Q: What does SevenNet-l3i5 (machine-learned potential) give for Ba$_2$CdBi$_2$ (space group Cmc2$_1$)?
A: The formation enthalpy is -0.78 eV per atom.

Task: estimate the PBEsol result for Ge5Si3C2 (space group R3m).
Answer: formation enthalpy 0.45 eV per atom